We ran DFT (LDA) on Pb$_{5}$Sn$_{2}$S$_{5}$Se$_{2}$ (R3m, no. 160) (biaxial ε$_{∥}$ = -1.5%, (10$\bar{1}$0) plane) and found that its elastic strain energy is 3.680 meV/atom and its half-trace of the in-plane stress tensor (compression negative) is -1.603 GPa.
When ordered Cd$_{0.25}$Mg$_{0.5}$Zn$_{0.25}$Te (P$\bar{4}$2m, no. 111) (-1% strain applied along the [100] axis) is calculated with DFT-PBEsol, the elastic strain energy is 0.263 meV/atom and the uniaxial stress σ (positive in tension) is -0.240 GPa.
We ran Stillinger-Weber (force field) on a sheet of WMoSe4 (+0.75% uniaxial strain in its plane, at right angles to a shortest lattice vector) and found that its elastic strain energy is 0.622 meV/atom and its uniaxial membrane stress (negative in compression) is 0.848 N/m.
We ran PET-OMat-S (machine-learned potential) on TaNb$_{2}$V$_{3}$N$_{6}$ (Pm, no. 6) (-1% strain applied along the [010] axis) and found that its elastic strain energy is 1.813 meV/atom and its uniaxial stress σ (positive in tension) is -5.826 GPa.
We ran PET-MAD-S 1.6 (machine-learned potential) on silver copper sulfide (Cmcm, no. 63) (biaxial ε$_{∥}$ = +2.25%, (100) plane) and found that its elastic strain energy is 1.897 meV/atom and its half-trace of the in-plane stress tensor (compression negative) is 0.701 GPa.
We ran CHGNet 0.3.0 (machine-learned potential) on Mn$_{6}$O (P$\bar{3}$1m, no. 162) (+1.5% strain along the [0001] axis, no transverse cell relaxation) (remark: doubtful: it relaxed to a cell whose proportions differ from the given one's by over 8%) and found that its elastic strain energy is 2.464 meV/atom and its uniaxial stress σ (positive in tension) is 4.796 GPa.
We ran DFT-PBE on Ge2BiSbTe5 (Cm) (+3% biaxial strain in the (010) plane) and found that its elastic strain energy is 8.288 meV/atom and its half-trace of the in-plane stress tensor (compression negative) is 1.171 GPa.
We ran GFN1-xTB (tight binding) on B3N2P (Imm2) (+1.5% shear strain between [001] and [100]) and found that its elastic strain energy is 1.434 meV/atom and its shear stress is 3.938 GPa.
We ran PET-MAD-S 1.6 (machine-learned potential) on ordered Cd$_{0.5}$Zn$_{0.5}$S (P3m1, no. 156) (biaxial ε$_{∥}$ = +1%, (0001) plane) and found that its elastic strain energy is 1.452 meV/atom and its half-trace of the in-plane stress tensor (compression negative) is 1.030 GPa.
We ran DFT-PBE on Al$_{2}$NP (P3m1, no. 156) (biaxial ε$_{∥}$ = +1.5%, (0001) plane) and found that its elastic strain energy is 4.511 meV/atom and its half-trace of the in-plane stress tensor (compression negative) is 3.235 GPa.
When Sc2TaNbO8 (P2) (+4.5% shear strain between [010] and [100]) is calculated with DFT-PBE, the elastic strain energy is 4.566 meV/atom and the shear stress is 2.742 GPa.
When GeSi$_{2}$O$_{6}$ (C222, no. 21) (biaxially strained by +2% in the (100) plane, cell otherwise fixed) is calculated with DFT-PBEsol (remark: doubtful), the elastic strain energy is 8.520 meV/atom.
We ran Stillinger-Weber (force field) on Zn7S4Se3 (R3m) (+2.4% biaxial strain in the (0001) plane) and found that its elastic strain energy is 9.913 meV/atom and its half-trace of the in-plane stress tensor (compression negative) is 3.117 GPa.
When LiVAsO5 (Pnma) (-0.75% uniaxial strain along [100]) is calculated with SevenNet-0 (machine-learned potential), the elastic strain energy is 0.102 meV/atom and the uniaxial stress σ (positive in tension) is -0.382 GPa.
When a two-dimensional crystal of stannous sulfate (-0.5% equibiaxial in-plane strain) is calculated with PET-OMat-S+D3(BJ) (machine-learned potential), the elastic strain energy is 0.077 meV/atom and the average in-plane stress (tensile positive) is -0.073 N/m.
We ran PET-OMat-S+D3(BJ) (machine-learned potential) on gray selenium (Se) (biaxially strained by +1.6% in the (10$\bar{1}$0) plane, cell otherwise fixed) and found that its elastic strain energy is 3.118 meV/atom and its half-trace of the in-plane stress tensor (compression negative) is 1.150 GPa.